* SrSn3O4, sheet: GGA-PBEsol mean NN distance 2.205 angstrom, separation of the outermost nuclei along the surface normal 2.328 angstrom, unit-cell edge length a 5.532 angstrom
* CaPb3 [Pm-3m]: DFT-LDA (remark: doubtful) average DOS within approximately ±0.2 eV of the Fermi level 0.384 states/eV per atom, Fermi velocity averaged over the Fermi surface 4.788 10⁵ m/s
* monoclinic Cd1 Mn1 Se2 [#8], +1.6% biaxial strain in (010), no Poisson relaxation: PET-OMat-S (machine-learned potential) E_strain 4.402 meV/atom, mean biaxial stress (tension positive) 1.544 GPa
* orthorhombic C1 Cd1 Ge1 S1 [#25]: GGA-PBEsol lowest ω_opt(Γ) (< 0 if imaginary) 95.02 cm-1